1. Cd3STe2 (Cm), at 2 GPa: r2SCAN longest S–X distance (X = first-shell neighbor) 2.592 angstrom, volume strain ε_V -3.947 %
2. CrCS (Pmn21), -0.5% uniaxial strain along [001]: PBEsol longest S–X distance (X = first-shell neighbor) 1.714 angstrom, average Poisson strain 0.195 %
3. WMo2VS8 (Imm2): r2SCAN+D3(BJ) longest S–X distance (X = first-shell neighbor) 2.401 angstrom
4. Zn7SSe6 (Imm2), -1.2% strain applied along the [100] axis: PBEsol longest S–X distance (X = first-shell neighbor) 2.351 angstrom, average Poisson strain 0.369 %